Simulation summary

crystal, symmetry, system, functional, remark, result
W, Pm-3n, diffusion of interstitial Mn, RPBE on r2SCAN geometries, not checked against measurements; activation energies built on it missed their lab check, 3D migration barrier 0.86 eV
hydrolysis of the In–N bond in the InN cluster model InF2(H2O)-NHIn(OH)2(H2O) by H2O in aqueous solution, -, "3 further explicit waters, in pure water, hydrolysis", PBE0-D3(BJ)/SMD//B3LYP-D4, "this method missed its lab check; the change with temperature is unreliable; the metal has fewer neighbors than in many solids, so may react far more easily than its film; the metal may hold too few waters; ωB97M-V's barriers on metals are below measured ones; forms with a further bridge, which can be much lower, were left out", common logarithm of the transition-state theory (TST) rate per bond per second in pure water at 80 °C 3.5; common logarithm of the transition-state theory (TST) rate per bond per second in pure water at 160 °C 5.1
aqueous oxidation of the Si-Si bond of SiF3-SiF3 (a cluster model of silicon) by peracetic acid, -, "3 further explicit waters, etchant at 1 mol/L, multistep oxidation", LC-ωPBE-D3(BJ)/SMD//B3LYP-D4, this method missed its lab check; the change with temperature is unreliable, decadic logarithm of the Eyring–Polanyi rate per bond in s⁻¹ at 80 °C with etchant at 1 mol dm⁻³ 7.3
α-quartz SiO2, -, "Mg_Si–V_O pair, net spin 0 μB at charge 0 and 1 μB at charge -1, in a metastable form at charge -1", HISS, one vibration describes it poorly; such values missed their lab check, "Huang–Rhys factor in charge state 0, starting from the geometry of charge state -1 89; effective phonon frequency ħΩ for charge state 0 in the 0/-1 configuration coordinate diagram 32 meV; effective phonon frequency ħΩ for charge state -1 in the 0/-1 configuration coordinate diagram 17 meV; emission FWHM at 0 K for hole capture in charge state -1 0.54 eV"
amorphous Ta2O5 surface with OH at an areal density of 4.7 nm⁻², -, "Ta atom (in Cl3Ta; bonded to 3 Cl, and to 3 O of the surface) of the adsorbed product of the step O-H* + O-TaCl4* → (O)2TaCl3* + HCl (earlier: TaCl5 binds at O-H and loses Cl as HCl), coverage 0.79 per nm²", r2SCAN ΔSCF on r2SCAN+rVV10 geometries, "its lab check passed, but had no case like this; one small patch, and a learned potential made the glass; the surface is metastable, as it has a lower form; the product may have lower forms; less sure for a transition metal in a compound", Ta 4f7/2 BE shift from the substrate signal -0.43 eV; initial-state component of the Ta 4f7/2 binding energy shift with respect to the substrate line -0.44 eV; Ta 4f7/2 core-level shift from the substrate line (final-state part only) 0.01 eV
SiHCl3* → SiHCl2* + Cl* on the Si-terminated MnP-type RhSi(011) surface (b < a < c setting) with 12.6 Si nm⁻² preadsorbed, -, 1.58 nm² cell, optB88-vdW//rev-vdW-DF2, the same calculation in rev-vdW-DF2 missed its lab check on clean surfaces' barriers; the surface itself rearranges; the search may have missed a lower arrangement of the layer; the saddle is mainly another motion than the bond's breaking, reverse activation energy relative to the separately adsorbed products 1.32 eV
antiferrodistortive SrTiO3, -, "point defect Ir_Ti, charge +1, spin 1, about C1 symmetry, nucleus: Ti with 6 O at 1.86 to 2.11 Å, 3.99 Å from the atom with the most spin, mean of 2 alike", r2SCAN on HSE06 geometries, some of the distortion may be the host's own, site spin magnetisation (Voronoi-cell integration) 0.000 electrons
GaAl3P4, P-43m, "point defect Mo_i, an ordered alloy", DFT-HSE06, a lower state may be missing; this method missed its lab check on levels, emission FWHM at 300 K for hole capture in charge state 0 0.24 eV